Simulation summary

Task: estimate the r²SCAN result for the recoil ejection of SiH from the surface of initially bare Si(100), with buckled dimers (p(2×2)), then modified (added H: 3.4 per nm²) (kick along the outward normal to the group SiH as a whole, which has 3 Si-Si bonds to the surface and whose Si lies 1.39 Å below the highest atom, 1.18 nm² cell at 0 K) (remark: Bader's method divides the host's own bonds unreliably).
Answer: Bader charge of the kicked Si (before the kick) 0.71 e and mean Bader charge of the Si bonded to it (before the kick) 0.19 e